Computed values

We ran HSE06+D3(BJ) on Cd2 Mg1 O4 Sn1 in Amm2 and found that its computed gap between filled and empty levels is 1.260 eV.